Calculated properties

* tetragonal VIr, point defect Sn_Ir, sublattice concentration 1/16: optB88-vdW density of states within about 0.4 eV of the Fermi level 0.960 states/eV per atom
* tetragonal HfO₂, point defect Fe_Hf, 25% Fe substitution: LDA+U calculated gap between filled and empty levels 0.149 eV